First-principles data

We ran OFR2 on Y3PdHg2 in P-3m1 and found that its enthalpy of formation is -0.65 eV/atom.

We ran rSCAN on Hf1 In1 Pt1 Rh1 in F-43m (remark: doubtful: it includes the strain energy of another functional's geometry) and found that its enthalpy of formation is -0.85 eV/atom.

When Cl2 In1 K1 in R-3m is calculated with PET-OMat-S (machine-learned potential), the enthalpy of formation is -1.36 eV/atom.

When Ba2CoGa in R3m is calculated with r²SCAN+rVV10, the enthalpy of formation is 0.00 eV/atom.

When O2 W1 in P21/c is calculated with rSCAN (remark: doubtful: it includes the strain energy of another functional's geometry), the enthalpy of formation is -1.83 eV/atom. In experiments on it, the formation enthalpy is -134 kcal/mol.

When Bi1 F4 In1 in C2/c is calculated with PET-MAD-S 1.6 (machine-learned potential), the enthalpy of formation is -2.30 eV/atom.

We ran PET-OMat-S (machine-learned potential) on Mo4 Ta1 W1 in Amm2 and found that its enthalpy of formation is -0.09 eV/atom.

We ran WC on Sr2RuAgSi2 in P-4m2 (remark: doubtful: it includes the strain energy of another functional's geometry) and found that its enthalpy of formation is -0.33 eV/atom.